DFT results

Within r2SCAN on HSE06 geometries, Al on Hf's site next to F on O's site in HfO2 [Pca21] (charge -1, spin 1/2, on the O site with 3 Hf at a mean 2.10 Å, about C1 symmetry) (remark: this charge is never the stable one; the electron may be partly the host's own) is found to have a sum of Al atomic spin populations of 0.00 electrons, a sum of F atomic spin populations of 0.06 electrons, a sum of Hf atomic spin populations of 0.62 electrons and a sum of O atomic spin populations of 0.31 electrons.

Within r2SCAN, cleavage along a (100) plane doped with S at Cu sites in Cu [Fm$\bar{3}$m, cubic] (3.92 S atoms/nm² (1 per 4 primitive in-plane cells), charge-neutral supercell, cleavage plane between atomic layers 1.79 Å apart, S in the crystal prior to cleavage) is found to have a QTAIM atomic charge q(S) of -0.72 e and a d$_{min}$(S-Cu) of 2.527 Å.

A Ga atom (bonded to 4 O; 3.00 Å from the defect) at an O vacancy (charge +2; the missing O was bonded to 1 In and 2 Ga; nearest metals Ga at 2.1 Å, In at 2.1 Å, Ga at 2.6 Å, Ga at 3.0 Å and In at 3.5 Å) in amorphous In-Ga-Zn-O (In:Ga:Zn = 1:4:1) was studied in HSE06 on r2SCAN geometries (remark: such values missed their lab check; a learned potential made the glass), where its ⁷¹Ga NMR quadrupolar coupling parameter C_Q equals 23.6 MHz.

Within r2SCAN+rVV10, the band of the antisymmetric deformation of CH3 bonded to N (mixed with the umbrella of CH3 bonded to N; 4 modes per cell) at the reacting site after the step SiMe3(NMe2) → SiMe3* + NMe2* on bare hexagonal La$_{2}$O$_{3}$(0001) (computational cell 1.2 nm² in area) (remark: the product may have lower forms) is found to have a band composition (share of the assigned motion) of 77 %.

Within PBEsol, the band of the Hf-O stretch of O bonded to Hf and three Zr (mixed with the Zr-O stretch of O bonded to Hf and three Zr; Zr-O stretch of O bonded to Hf and Zr; one mode per cell) at the reacting site before the step O-HfCl3* + H2O → O-HfCl2(OH)* + HCl (earlier: HfCl4 binds at O-H and loses Cl as HCl) on hydroxylated monoclinic ZrO$_{2}$($\bar{1}$11) (bridging OH density 4.5 nm⁻²) (computational cell 1.3 nm² in area) is found to have a mean length of the bonds involved in the stretch of 2.092 Å.

Within r2SCAN, the S$_{N}$–Ti$_{Al}$ pair in wurtzite AlN (minimum-energy configuration at every charge state) (remark: not checked against measurements) is found to have a lowest principal elastic dipole moment at charge 0 (positive sign: defect expands the lattice) of 19.0 eV, an intermediate eigenvalue of the elastic dipole tensor in charge state 0 (positive for lattice expansion) of 24.6 eV and a largest eigenvalue of the defect force-dipole tensor at charge 0 (positive when the defect expands the lattice) of 24.6 eV.

Within r2SCAN+rVV10, a Cl atom (bonded to Mo) of intact adsorbed MoOCl4 on bare TiN(100) (coverage 0.86 per nm²) (remark: partly dissociated, with a bond stretched by over 18%; may be in another magnetic state) is found to have a r(Cl-Mo) of 2.33 Å and a height relative to the topmost heavy atom of the surface before adsorption of 4.6 Å.

The C$_{O}$–C$_{O}$ pair in alpha-Al$_{2}$O$_{3}$ [R$\bar{3}$c, rhombohedral] (charge +1, spin 1/2, about C1 symmetry, nucleus: Al with 5 O at 1.84 to 2.02 Å and 1 C at 2.10 Å, 3.0 Å from the atom with the most spin) was studied in DD-PBE0 on HSE06 geometries (remark: the isotropic part lacks core polarization), where its isotropic hyperfine parameter a for ²⁷Al equals 162 MHz and its axial part b of the aluminum-27 hyperfine interaction (A∥ = A$_{iso}$ + 2b) equals 11.4 MHz.

Within LC-ωPBE-D3(BJ)/SMD//B3LYP-D4, aqueous-phase hydrolysis of the Si–O linkage in Si(CH$_{3}$)(OH)$_{2}$-OH, a cluster mimicking a low-dielectric-constant organosilicate, with the assistance of H$_{3}$PO$_{4}$ (associative pathway, 3 additional explicit waters, etchant concentration 1 mol/L) (remark: this method missed its lab check; the change with temperature is unreliable) is found to have a decadic logarithm of the Eyring–Polanyi rate per bond in s⁻¹ at 80 °C with etchant at 1 mol dm⁻³ of -0.9 and a decadic logarithm of the Eyring–Polanyi rate per bond in s⁻¹ at 160 °C with etchant at 1 mol dm⁻³ of -0.4.

Within RPBE//rev-vdW-DF2, the reaction Ru(C2H5)Cp(CO)2* → Ru(C2H5)Cp(CO)* + CO* on Ru(10-15) precovered with 11.8 H per nm² (1.69 nm² cell) (remark: the saddle has no imaginary mode on a rigid slab; the reactant is unbound in this method, so this means little) is found to have a forward activation barrier from the adsorbed reactant of 0.21 eV.

A surface Co atom (bonded to 9 Co, and to O and C of the adsorbate; 0.1 Å above the adsorbate-free surface's top heavy atom) beside the adsorbed product of the step W(CO)5* → W(CO)4* + CO* (earlier: W(CO)6 dissociates at its bond to CO) on bare Co(0001) (coverage 1.19 per nm²) was studied in PBEsol ΔSCF on r2SCAN+rVV10 geometries (remark: its lab check passed, but had no case like this; its calibration, in a metal, may not carry over; the product may have lower forms; about the mean of a spin-split line), where its Co 2p3/2 binding energy (referenced to the Fermi level, calibrated to one measured line) equals 778.18 eV.

The band of the antisymmetric Hf-Cl stretch of Cl bonded to Hf (one mode per cell) at the reacting site before the step O-HfCl3* + tBuOH → O-HfCl2(OtBu)* + HCl (earlier: HfCl4 binds at O-H and loses Cl as HCl) on (101)-oriented alpha-cristobalite SiO$_{2}$ with 4.9 Q3 Si-OH surface sites per nm² (computational cell 1.6 nm² in area) was studied in rev-vdW-DF2 (remark: such values missed their lab check in r2SCAN+rVV10; less sure, as it couples to atoms that were held), where its harmonic wavenumber equals 348 cm-1.

Within r2SCAN+rVV10 on r2SCAN geometries, cleavage along a (100) plane doped with Y at Mo sites in Mo [Im$\bar{3}$m, cubic] (1 Y per 4 primitive in-plane unit cells (planar density 2.52 × 10¹⁴ cm⁻²), electrically neutral cell, fracture plane between layers initially 1.58 Å apart) (remark: not checked against measurements; r2SCAN probably overstates the clean faces' magnetism) is found to have a Griffith work of fracture after relaxation (both fracture surfaces together) of 6.05 J m⁻².

Within r2SCAN+rVV10, the reaction C=C + HCl → C(Cl)-CH of one molecule with one C=C bond in hydrogenated amorphous carbon with 36 atomic percent hydrogen (simulated as C$_{96}$H$_{54}$) (at one 1.34 Å bond picked for a low transition state, with the attacked C bonded to 3 C, and the double bond's other C to 1 H and 2 C at angles of 110° and 126° to the bond, in the product) (remark: the glass is a bond-switching model) is found to have a Bader charge on C at the site of attack of 0.12 e, a QTAIM charge of the other C of the double bond of 0.01 e, a Bader charge of the chlorine from the molecule of -0.32 e and a transferred-H Bader charge of 0.04 e.

Within PBEsol, the polar Pca2₁ phase of ZrO$_{2}$ with 3.12 cat.% Be and compensating vacancies on 1.56% of O sites (uniform switching with polar-spacer interchange, (001) film, ε$_{biax}$ = 0%, one quasirandom Zr$_{31}$BeO$_{63}$ cell) (remark: not checked against measurements) is found to have a switching barrier E$_{b}$ of 24.6 meV per formula unit, an energy of the switched state relative to the initial state, with the dopant sites unchanged of -4.8 meV per formula unit and a P$_{s}$ = ΔP/2 along the c axis of 46.4 μC/cm².

Within HSE06, Cl interstitial in amorphous In-Ga-O (In:Ga = 1:5) (site-averaged, E$_{F}$ at the CBM, relative to ½Cl$_{2}$) (remark: a learned potential made the glass; not checked against measurements) is found to have a formation energy of the defect in the -1 charge state of -0.85 eV.

The Al$_{Y}$–V$_{O}$ pair in cubic Y$_{2}$O$_{3}$ (charge +1, spin 1/2, on the Y site with 6 O at a mean 2.28 Å, about C1 symmetry, nucleus: O with 4 Y at 2.20 to 2.36 Å, 6.09 Å from the atom with the most spin) was studied in r2SCAN on HSE06 geometries, where its ¹⁷O nuclear quadrupole coupling e²Qq/h equals -0.83 MHz and its atomic spin population (Voronoi partitioning) equals 0.011 electrons.

Within optB88-vdW on rev-vdW-DF2 geometries, an ordered monolayer of the alkene C20H40 (Si-H* + R-CH=CH2 → Si-CH2CH2R*, R = octadecyl) on Si(110), with one H on each top Si atom (4.79 molecules per nm², 2 per cell) (remark: this kind of calculation missed its lab check; such changes were mostly too negative) is found to have a change in work function after coating, taken as the vacuum-level step with band bending neglected of -0.72 eV.

Within HSE06 ΔSCF, a Si atom (bonded to 3 N at 1.72 to 1.79 Å and 1 Si at 2.29 Å; bonded to the added Si; 6.2 Å into the amorphous Si3N4 from the interface) at interstitial Si (charge -2; 5.8 Å into the amorphous Si3N4 from the interface) in a stack of SiO$_{2}$-on-Si$_{3}$N$_{4}$ structure (remark: atoms' shifts narrowly missed their lab check; one small model of the interface; includes a wider rearrangement of the stack; a bond of the stack has broken; the frozen core made Si's shifts 12% too large in test molecules) is found to have a Si 2p BE shift (reference: mean peak position inside the amorphous Si$_{3}$N$_{4}$, defect absent) of -1.66 eV.

The band of the wag of BH2 bonded to Ge (one mode per cell) at the reacting site after the step BH3(g) → BH2* + H* (at two bonded surface atoms (bare Ge and bare Ge)) on otherwise hydrogen-covered germanium (110) face (computational cell 1.4 nm² in area) was studied in r2SCAN+rVV10 (remark: not checked against measurements; the product may have lower forms), where its out-of-plane IR intensity per cell equals 1.8 km/mol.

one B atom on free-standing monolayer h-BN with a four-atom hole (one B and its three neighbours) (where the atom lands) was studied in rev-vdW-DF2 on r2SCAN+rVV10 geometries (remark: bonds of the sheet break open), where its total spin moment M$_{s}$ equals 1 Bohr magnetons.

InAs [F-43m] (in shear on (111) along [1-10], other stresses relaxed) was studied in r2SCAN, where its d(In–As) of the most stretched bond at shear strain γ = 38.5% equals 2.743 Å.

gaseous WO2(OtBu)2 (name: bis(tert-butoxo)dioxotungsten) was studied in ωB97X-D3(BJ), where its shortest center-to-ligand W-O distance equals 1.709 Å, its max. central atom-ligand distance d(W-O) equals 1.865 Å, its smallest angle subtended at tungsten by two bonded oxygen atoms equals 108 deg and its largest O–W–O bond angle equals 110 deg.

the conversion of Si(CH$_{3}$)$_{2}$(OSiH$_{3}$)(CH$_{2}$CH$_{3}$) and H$_{2}$O to Si(OH)(CH$_{3}$)$_{2}$(CH$_{2}$CH$_{3}$) and SiH$_{3}$(OH) in an aqueous medium (undissociated species, c = 1 mol/L, pure H2O as implicit solvent only) was studied in LC-ωPBE-D3(BJ)/SMD//B3LYP-D4 (remark: checked against only a few measurements), where its Gibbs free energy of reaction at 25 °C equals 10.9 kJ mol⁻¹.